Computed values

Task: estimate the DFT (r2SCAN) result for wurtzite AlN with La on 8.33% of the cation sites, with the dopants filling adjacent basal planes in turn (stress-free, Al44La4N48 cell).
Answer: static dielectric constant perpendicular to c at fixed strain 9.68 and static dielectric tensor component ε_33 at fixed strain 10.99

Task: estimate the r²SCAN+rVV10 result for wurtzite AlN alloyed with Ca and Hf at 4.17% and 4.17% of the cation sites, respectively (zero stress, one Al44Ca2Hf2N48 SQS supercell, coherent switching path through the planar layered-hexagonal structure) (remark: not checked against measurements).
Answer: barrier height for polarization switching 202.8 meV per formula unit, ΔE(reversed − initial), same dopant site occupancy 6.7 meV per formula unit and half of the polarisation reversal 2P_s along the c-axis 128.6 μC cm⁻²

Q: What does DFT (r2SCAN) give for Si-substituted Pbca ZrO2 (antipolar orthorhombic), Si/(all cations) = 6.25% (on a (111) polar-phase template at -1% epitaxial strain, in its own energetically favored orientation, one Zr30Si2O64 quasirandom configuration) (remark: not checked against measurements)?
A: The pseudocubic lattice parameter, shortest axis is 5.028 Å, the intermediate axis length of the pseudocubic unit cell is 5.068 Å and the longest pseudocubic lattice parameter is 5.233 Å.

Q: What does rev-vdW-DF2 on r²SCAN+rVV10 geometries give for the reaction Si-F + NH3 → Si-NH2 + HF of one molecule with one Si-F bond in Si36F8O68 model of FSG (SiOF) containing 7 atom % F (one representative site, reacting bond 1.58 Å, attacked Si coordinated by F (1.58 Å) and 3 O (1.60, 1.61, 1.61 Å), leaving F by 1 Si) (remark: not checked against measurements; the glass is a bond-switching model)?
A: The pre-reaction complex (PRC) formation energy from the free gas molecule and the empty glass host is -0.32 eV.